According to DFT-r2SCAN, LaRhPdSn [P-3m1] has an average QTAIM charge of La of 1.54 e, an average QTAIM charge of Rh of -0.91 e, an average QTAIM charge of Pd of -0.79 e and an average QTAIM charge of Sn of 0.16 e.
According to r²SCAN+U, In3MoO7 [P2_1] has a NV (300 K) of 7.1e+20 cm⁻³, a VB1–VB2 splitting in the spin channel of the VBM of 0.00 eV and a depth of the opposite-spin valence-band top below the VBM of 0.97 eV.